## NaCl-type LiH
rSCAN results
theoretical direct gap E_g,dir: 3.513 eV

## MnP-type PdSi(001) slab (space group Pnma), 18.3 Å film
MACE-MPA-0 (machine-learned potential) results
surface energy per unit area: 1.47 J m-2

## AlFe₃Co₂Ni₂ (space group I4mm)
PBE results
net spin moment: 1.50 μ_B/atom

## In₄GaP₅(112̄0) slab (space group R3m), 8.2 Å film
PBEsol results
theoretical bandgap energy: 1.27 eV
observed: bulk Ga0.2In0.8P (alloy, F-43m): band gap = 1.54 eV (single crystal, 300 K, direct, absorption)

## η-AuSn4 (space group Ccce), (001) surface, 6.7 Å film
PBE results
remark: doubtful
DOS within ~0.2 eV of E_F: 0.554 states/eV per atom

## InGaAl₂O₆ (space group Cm)
PBEsol results
orientationally averaged effective hole mass (harmonic average): 2.622 m₀

## Ag₂AlF₅ (space group P4/mmm)
PET-MAD-S 1.6 (machine-learned potential) results
atomic volume: 13.7 Å³ per atom

## Ga₅AlP₆ (space group P3m1), Cd dopant on an Al site (CdAl), 1 in 4
PBE+D3 results
remark: doubtful: a missing or small moment may come from starting with too little spin, or none
net spin magnetisation per cell: 0.000 Bohr magnetons
maximum local spin moment: 0.000 Bohr magnetons

## Sr2ZnBi2 (space group Ibam), La substituting for Sr, 25% La
r²SCAN+D3(BJ) results
remark: doubtful
DOS within ~0.4 eV of E_F: 0.265 states/eV per atom

## InAlN₂(010) slab (space group Pmc2₁), 17.4 Å film
PBE results
ionization energy: 5.06 eV

## Zn₈S₇Se (space group P3m1), Li dopant on a Zn site (LiZn) (site 4 of 8), 12.5% Li
PBEsol+D3(BJ) results
theoretical width of the largest electronic gap close to E_F: 1.875 eV
theoretical electronic gap between occupied and empty levels: 0.000 eV

## L10 PdAu (space group P4/mmm)
EAM (force field) results
bulk modulus B_0: 177 GPa

## marcasite FeTe2 (space group Pnnm), (010) surface, 6.2 Å film
PW91 results
remark: doubtful: it includes the strain energy of another functional's geometry
surface energy per unit area: 0.97 J m-2

## Sb₂Te₃ (space group Pnma)
r²SCAN+D3(BJ) results
orientationally averaged effective hole mass (harmonic average): 1.509 m₀
observed: Sb2Te3 (R-3m): hole mass = 0.34 m_e (lower valence band, pocket principal axis m2)

## MgZnO₂ (space group Pm)
r2SCAN results
cell parameter a: 5.580 angstrom
length of lattice vector b: 3.227 angstrom
lattice parameter c: 7.882 angstrom

## TaMoS2Se2 (space group P-6m2), P substituting for S, 1 in 8
LDA results
remark: doubtful: it includes the strain energy of another functional's geometry
substitutional energy: 2.22 eV

## ZnSiPAs (space group R3m)
PET-OMat-S (machine-learned potential) results
arithmetic mean of the Voigt and Reuss shear moduli: 40.44 GPa
polycrystalline Young's modulus (Hill): 100.8 GPa
elastic modulus C11: 133.9 GPa
elastic modulus C12: 51.01 GPa
elastic modulus C13: 24.34 GPa
elastic modulus C33: 131.6 GPa

## Ti₂N₂O(010) slab (space group Cmc2₁), 9.0 Å film
LDA results
theoretical direct gap E_g,dir: 2.107 eV

## Ti₂CN(112̄0) slab (space group R3̄m), 6.0 Å film
PBEsol results
surface energy per unit area: 3.48 J m-2

## MgCuAs(001) slab (space group P4/nmm), 12.6 Å film
SevenNet-l3i5 (machine-learned potential) results
surface energy per unit area: 0.48 J m-2

## α-cristobalite SiO₂(001) slab, 7.1 Å film
PBE results
surface energy per unit area: 1.88 J m-2
observed: SiO2 (amorphous): mean surface energy = 0.259 J/m² (296 K, heat of solution)

## NaLiS₃ (space group Cmc2₁)
MACE-MPA-0 (machine-learned potential) results
atomic volume: 21.8 Å³ per atom

## hexagonal LiO(112̄0) slab, 7.9 Å film
LDA results
remark: doubtful: it includes the strain energy of another functional's geometry
surface energy per unit area: 1.05 J m-2

## ZrTiSe₃Te (space group Pm), Sn dopant on a Ti site (SnTi), 1 in 4
r²SCAN+D3(BJ) results
cell parameter a: 6.326 angstrom
length of lattice vector b: 3.753 angstrom
lattice parameter c: 6.519 angstrom
⟨d⟩ from the doped site to its 6 NNs: 2.759 angstrom
volume change per atom: 2.793 %

## L11 NiCu
PBEsol results
remark: doubtful
DOS within ~0.2 eV of E_F: 0.838 states/eV per atom
spin polarization P close to the Fermi level: -21.16 %

## In₂AlSb₂As(112̄0) slab (space group P3m1), 8.9 Å film
PET-OMAD-S (machine-learned potential) results
surface energy per unit area: 0.48 J m-2

## Bi₂InSbTe₃Se₃ (space group Cm), isolated sheet, 2 layers
HSE06@PBE results
theoretical bandgap energy: 0.74 eV

## MgGeN₂(112̄0) slab (space group P3m1), 12.8 Å film
PBEsol results
surface energy per unit area: 1.12 J m-2

## Zr₂TaC₂N(001) slab (space group I4/mmm), 6.8 Å film
r2SCAN results
mean nearest-neighbour (NN) spacing: 2.198 angstrom
separation of the film's two opposite outermost atomic planes: 4.472 angstrom
smallest interatomic separation: 2.160 angstrom

## Zn2SeTe (space group P3m1)
PW91 results
formation enthalpy: -0.50 eV atom⁻¹

## alpha-FeSi₂, neutral B interstitial defect (Bᵢ), 24-atom cell
PBEsol results
DOS within ~0.4 eV of E_F: 0.445 states/eV per atom
maximum local spin moment: 0.000 Bohr magnetons

## TlGaSSe (space group P3m1), isolated sheet, 2 layers
LDA results
remark: doubtful
electron affinity (EA): 4.67 eV